Computed values

| compound | space group | case | theory | remark | result |
|---|---|---|---|---|---|
| Cr$_{2}$F$_{5}$ | C2/c | neutral $\mathrm{V_{Cr}}$ defect (6-fold site), simulation box of 28 atoms | r2SCAN | - | net spin moment of the cell 22 μB; largest spin moment on one atom 2.508 μB |
| Ge$_{2}$SiN$_{4}$ | R3m | neutral $\mathrm{V_{Si}}$ defect (4-fold site), simulation box of 28 atoms | HSEsol | doubtful | net spin moment of the cell 0.500 μB; largest spin moment on one atom 0.495 μB |
| ZrO2 | P42/nmc | neutral Zr vacancy, 24-atom cell | r2SCAN | - | net spin moment of the cell 4 μB; largest spin moment on one atom 0.681 μB |
| Ge$_{3}$Si$_{3}$N$_{8}$ | Pm | neutral $\mathrm{V_{N}}$ defect (site 3 of 8), simulation box of 28 atoms | PBEsol | doubtful | net spin moment of the cell 0.500 μB; largest spin moment on one atom 0.059 μB |
| Ba2MnO3 | C2/c | Ga substituting for Mn, 1 in 4 | PBE | not the ground state | net spin moment of the cell 14 μB; largest spin moment on one atom 3.643 μB |
| sulvanite Cu$_{3}$NbS$_{4}$ | - | neutral $\mathrm{V_{Nb}}$ defect, simulation box of 32 atoms | PBEsol | - | net spin moment of the cell 0.998 μB; largest spin moment on one atom 0.104 μB |
| SiGe | Pmc2$_{1}$ | neutral $\mathrm{V_{Si}}$ defect (next to 3 Ge and 1 Si), simulation box of 24 atoms | PBE | - | net spin moment of the cell 0.001 μB; largest spin moment on one atom 0.000 μB |
| wurtzite AlN | P6$_{3}$mc | neutral $\mathrm{N_{i}}$ defect, simulation box of 48 atoms | r2SCAN | - | net spin moment of the cell 1 μB; largest spin moment on one atom 0.299 μB |
| InCuGa$_{2}$O$_{4}$ | P-6m2 | $\mathrm{Hg_{Ga}}$ defect, substituted fraction x = 1/8 | r2SCAN | doubtful | net spin moment of the cell 0.914 μB |
| Bi5SbTe6 | P3m1 | neutral Bi vacancy (site 2 of 5), 36-atom cell | optB88-vdW | doubtful | net spin moment of the cell 0.904 μB |
| In4TeSeS2 | P3m1 | substitutional Bi on the Se site (Bi_{Se}), 1 in 4 | r2SCAN+rVV10 | doubtful | net spin moment of the cell 0.323 μB; largest spin moment on one atom 0.071 μB |
| Al$_{3}$BiAsSb | P3m1 | $\mathrm{Pb_{Al}}$ defect (next to 1 As and 3 Sb), substituted fraction x = 1/12 | PBEsol | doubtful: the moment doesn't fit the electron count, so bands are partly filled on this k-mesh | net spin moment of the cell 0.554 μB; largest spin moment on one atom 0.060 μB |
| TiSiC$_{2}$ | P3m1 | $\mathrm{Ta_{Ti}}$ defect (site 1 of 2), substituted fraction x = 1/8 | PBE | doubtful | net spin moment of the cell 0.948 μB |
| Mg$_{3}$ICl$_{5}$ | P31m | neutral $\mathrm{Mg_{Cl}}$ defect (site 1 of 2), simulation box of 27 atoms | LDA | doubtful | net spin moment of the cell 0.133 μB; largest spin moment on one atom 0.035 μB |
| B1 BaS | - | neutral $\mathrm{Ba_{i}}$ defect, simulation box of 32 atoms | PBE | doubtful: the moment doesn't fit the electron count, so bands are partly filled on this k-mesh | net spin moment of the cell 0.752 μB; largest spin moment on one atom 0.028 μB |
| Ba2RuSnO6 | P4/mmm | point defect Cr_Sn, 1 in 4 | r2SCAN | doubtful | net spin moment of the cell 11.23 μB |
| CdCl2-type NiI$_{2}$ | - | neutral $\mathrm{V_{I}}$ defect, simulation box of 24 atoms | rev-vdW-DF2 | - | net spin moment of the cell 1.038 μB; largest spin moment on one atom 1.161 μB |
| GeSi5N8 | Pm | S substituting for N (site 3 of 8), 1 in 16 | LDA | - | net spin moment of the cell 1 μB; largest spin moment on one atom 0.083 μB |
| beta-Si$_{3}$N$_{4}$ | - | $\mathrm{Ga_{Si}}$ defect, substituted fraction x = 1/12 | PBE+D3 | doubtful: the moment doesn't fit the electron count, so bands are partly filled on this k-mesh | net spin moment of the cell 0.726 μB; largest spin moment on one atom 0.183 μB |
| ScAlN$_{2}$ | C2/m | $\mathrm{Cd_{Al}}$ defect, biaxially strained by +1% in the (11-20) plane ({110} in cubic notation), 11.1% replaced by cadmium | PBE | doubtful | net spin moment of the cell 0.402 μB; largest spin moment on one atom 0.094 μB |
| GeSiN2O | Cm | neutral Ge vacancy, 30-atom cell | PBE | - | net spin moment of the cell 4 μB; largest spin moment on one atom 0.392 μB |
| Cs2BiSbO4 | C2 | N substituting for O (next to 1 Sb), 12.5% N | PBE | - | net spin moment of the cell 1 μB; largest spin moment on one atom 0.329 μB |
| orthorhombic tridymite (SiO$_{2}$) | C222$_{1}$ | $\mathrm{B_{Si}}$ defect, substituted fraction x = 1/12 | r2SCAN | - | net spin moment of the cell 1 μB; largest spin moment on one atom 0.212 μB |
| Ga$_{3}$AlN$_{4}$ | P3m1 | neutral $\mathrm{V_{N}}$ defect (site 2 of 4), biaxial ε$_{∥}$ = +3% on (0001), 32 atoms/cell | PBEsol | doubtful | net spin moment of the cell 0.184 μB; largest spin moment on one atom 0.009 μB |
| MgZn$_{2}$O$_{3}$ | P31m | $\mathrm{Ag_{Mg}}$ defect, substituted fraction x = 1/6 | PBE | - | net spin moment of the cell 1 μB; largest spin moment on one atom 0.265 μB |
| AgPS3 | C2/m | neutral P interstitial, 30-atom cell | PBE+D3 | - | net spin moment of the cell 1 μB; largest spin moment on one atom 0.347 μB |
| GeSiO$_{4}$ | C222$_{1}$ | $\mathrm{Ag_{Si}}$ defect, substituted fraction x = 1/4 | r2SCAN | - | net spin moment of the cell 1 μB; largest spin moment on one atom 0.210 μB |
| TiS$_{2}$ | - | neutral $\mathrm{V_{Ti}}$ defect in a sheet, simulation box of 48 atoms | r2SCAN | doubtful: the moment doesn't fit the electron count, so bands are partly filled on this k-mesh | net spin moment of the cell 1.5 μB; largest spin moment on one atom 0.192 μB |
| MgZnO2 | P-4m2 | Ag substituting for Mg, 1 in 8 | r2SCAN | - | net spin moment of the cell 1 μB; largest spin moment on one atom 0.321 μB |
| TiO$_{2}$ | P3$_{1}$21 | neutral $\mathrm{H_{i}}$ defect, simulation box of 27 atoms | PBE | - | net spin moment of the cell 0.926 μB; largest spin moment on one atom 0.155 μB |
| C | Fmmm | neutral H interstitial, 24-atom cell | LDA | doubtful | net spin moment of the cell 0.293 μB; largest spin moment on one atom 0.017 μB |
| Hf$_{3}$Si$_{3}$N$_{8}$ | R3 | neutral $\mathrm{V_{N}}$ defect (next to 3 Si), simulation box of 28 atoms | WC | - | net spin moment of the cell 0.961 μB; largest spin moment on one atom 0.073 μB |